Computed values

W-site P at the symmetric tilt grain boundary with (114) boundary plane and [1-10] tilt axis in C11b WSi2 (one solute atom per 0.82 nm²) was studied in GGA-PBEsol (remark: not checked against measurements), where its Rice-Wang ΔW_sep per solute, most favorable free-surface site on either side of the fracture (< 0 embrittling) equals -2.41 eV.